First-principles data

Cl substituting for Co at the coincidence interface of Si-terminated CoSi2(111) with Ta-terminated WC-type TaN(0001) (0.86 nm² of interface per solute atom, surface cell ratio 7:12, relative rotation 10.9°, residual TaN strain -2.2% / -2.2%) was studied in r²SCAN (remark: not checked against measurements; an idealized interface, with no sites tried inside the TaN; the conductor would break within itself first), where its free-surface segregation energy from a substitutional site in bulk CoSi2 (negative if bound) (solute on the TaN fracture surface) equals -5.21 eV.